Computed values

[r²SCAN] monoclinic BaPd8P2 (C2/m, No. 12): density of states N(E) averaged over approximately EF ± 0.4 eV = 0.409 states/eV per atom
[r2SCAN+SOC] tetragonal YZr2Zn (P4mm, No. 99), V(Zr)^0 (next to 1 Y, 4 Zn and 8 Zr), periodic cell with 32 atoms: density of states N(E) averaged over approximately EF ± 0.4 eV = 0.956 states/eV per atom
[AM05] MgZnSn (Cmc21), Cd substituting for Zn, 1 in 8: density of states N(E) averaged over approximately EF ± 0.4 eV = 0.254 states/eV per atom
[r²SCAN] Cr3Si-type Mo3Al: density of states N(E) averaged over approximately EF ± 0.4 eV = 0.427 states/eV per atom
[r²SCAN] Sc2Pd9Te (P4/mmm), Se substituting for Te, 1 in 4: density of states N(E) averaged over approximately EF ± 0.4 eV = 0.541 states/eV per atom
[r²SCAN] tetragonal Cu2SiSe4 (I-42m, No. 121), S(Se), substituted fraction x = 1/20: density of states N(E) averaged over approximately EF ± 0.4 eV = 0.687 states/eV per atom
[DFT-LDA] hexagonal Hf6FeIn2 (P-62m, No. 189), Pb(In), substituted fraction x = 1/6: density of states N(E) averaged over approximately EF ± 0.4 eV = 1.026 states/eV per atom
[HISS] rhombohedral HfZr5NbN7 (R3m, No. 160), V(Zr)^0 (site 2 of 5), periodic cell with 42 atoms: density of states N(E) averaged over approximately EF ± 0.4 eV = 0.236 states/eV per atom
[r2SCAN+SOC] rhombohedral LaYBiTe (R3m, No. 160): density of states N(E) averaged over approximately EF ± 0.4 eV = 0.453 states/eV per atom
[r²SCAN] BaPtZn (P63/mmc), In substituting for Zn, 1 in 12: density of states N(E) averaged over approximately EF ± 0.4 eV = 0.448 states/eV per atom
[GGA-PBEsol] tetragonal Ag3SnSe4 (I-42m, No. 121), Cu(Ag) (site 2 of 2), substituted fraction x = 1/12: density of states N(E) averaged over approximately EF ± 0.4 eV = 0.501 states/eV per atom
[OFR2] monoclinic MnPt5 (C2/m, No. 12) (remark: not the ground state): density of states N(E) averaged over approximately EF ± 0.4 eV = 1.079 states/eV per atom, spin polarisation near the Fermi level = 20.95 %, largest local spin magnetic moment μ_spin = 3.898 Bohr magnetons
[r²SCAN] Hf3Pd12Ag (P4/mmm): density of states N(E) averaged over approximately EF ± 0.4 eV = 0.440 states/eV per atom
[GFN1-xTB (tight binding)] 2H-NbSe2, P(Se), substituted fraction x = 1/16 (remark: doubtful: it relaxed to a cell whose proportions differ from the given one's by over 8%): density of states N(E) averaged over approximately EF ± 0.4 eV = 0.960 states/eV per atom
[vdW-DF-cx] tetragonal Ba4AuGa (P4/mmm, No. 123), La(Ba) (next to 5 Ba and 4 Ga), substituted fraction x = 1/16: density of states N(E) averaged over approximately EF ± 0.4 eV = 0.897 states/eV per atom
[r2SCAN+rVV10] tetragonal Zr3Nb3C2N4 (P4mm, No. 99): density of states N(E) averaged over approximately EF ± 0.4 eV = 0.345 states/eV per atom
[SCAN] orthorhombic TiWO4 (Pnc2, No. 30): density of states N(E) averaged over approximately EF ± 0.4 eV = 0.645 states/eV per atom
[GGA-PBEsol] tetragonal Hf3Ge2 (P4/mbm, No. 127), Bi(Hf) (4-fold site), substituted fraction x = 1/18: density of states N(E) averaged over approximately EF ± 0.4 eV = 0.576 states/eV per atom
[OFR2] RbCuF3 (Cmmm), Ba substituting for Rb, 1 in 6: density of states N(E) averaged over approximately EF ± 0.4 eV = 0.366 states/eV per atom
[DFT-LDA] tetragonal BaPt2Zn4 (P4_2/mnm, No. 136): density of states N(E) averaged over approximately EF ± 0.4 eV = 0.296 states/eV per atom
[mBEEF] CaF2-type CoSi2: density of states N(E) averaged over approximately EF ± 0.4 eV = 0.350 states/eV per atom
[HSE] orthorhombic YIrZn (Cmcm, No. 63), Y(Zn)^0, periodic cell with 36 atoms: density of states N(E) averaged over approximately EF ± 0.4 eV = 0.383 states/eV per atom
[HSE] trigonal VB2 (P-3m1, No. 164): density of states N(E) averaged over approximately EF ± 0.4 eV = 0.290 states/eV per atom
[r2SCAN+SOC] monoclinic TiNbWAl9 (Cm, No. 8), Ta(Nb), substituted fraction x = 1/5: density of states N(E) averaged over approximately EF ± 0.4 eV = 0.220 states/eV per atom